First-principles data

At the r²SCAN level, LiN4Sr2Tc (space group P2_1/m, no. 11) shows a first-order pressure coefficient of the electronic gap of -3.9 meV/GPa, a computed dE_g/d ln V of 0.32 eV, a computed volume deformation potential of the minimum direct band gap of -0.07 eV and a bulk modulus B of 81.0 GPa.
According to r²SCAN, AlBa3N3 (space group P6_3/m, no. 176) has a first-order pressure coefficient of the electronic gap of 35.9 meV/GPa, a computed dE_g/d ln V of -0.97 eV and a bulk modulus B of 27.1 GPa.
According to r2SCAN+U, Ba2La2Mn4O11 (space group Cmmm, no. 65) has a first-order pressure coefficient of the electronic gap of -9.9 meV/GPa, a computed dE_g/d ln V of 1.43 eV, a computed volume deformation potential of the minimum direct band gap of -0.35 eV, a slope of ln(magnetic moment) vs. ln(volume) of 0.21 and a bulk modulus B of 145 GPa.
At the r²SCAN level, Cu2O5S2Sc2Sr3 (space group I4/mmm, no. 139) shows a first-order pressure coefficient of the electronic gap of 76.3 meV/GPa, a computed dE_g/d ln V of -7.29 eV, a computed volume deformation potential of the minimum direct band gap of -7.29 eV and a bulk modulus B of 95.6 GPa.